Computed values

Compound & Space group & System & Method & Remark & Surface formation energy [J m⁻²] \\
\hline
ZnBeSi2N4 & Pc & (110) surface & DFT-r2SCAN & may be polar & 2.18 \\
Bi2TeS2 (01-18) & R3m & - & r²SCAN+rVV10 & - & 0.41 \\